DFT results

We ran transition-state theory on ωB97M-V//r2SCAN+rVV10 on HfCl4 adsorbed on SiOCH model surface of methylated a-SiO2 (2.8 Si-CH3/nm², 1.4 OH/nm²) (surface cell area 1.45 nm²) (remark: not checked against measurements; one patch of a glass that a learned potential made; the slab may have a lower form) and found that its Arrhenius E_a for molecular desorption at 250 °C is 0.99 eV, its log10 of the rate coefficient for molecular desorption in s⁻¹ at 150 °C is 4.9, its log10 of the rate coefficient for molecular desorption in s⁻¹ at 250 °C is 7.2, its log10 of the rate coefficient for molecular desorption in s⁻¹ at 350 °C is 8.7 and its log10 of the rate coefficient for molecular desorption in s⁻¹ at 450 °C is 9.8.